First-principles data

At the DFT-r2SCAN level, the (010) surface of Ba6Si2O (space group P21/c) (ending in Ba over Ba and Si) shows a tensile surface stress averaged over directions of 0.6 N/m.

According to r²SCAN+rVV10, the (010) surface of AsOF (space group Cc) (ending in AsF over O) has a tensile surface stress averaged over directions of 0.0 N/m.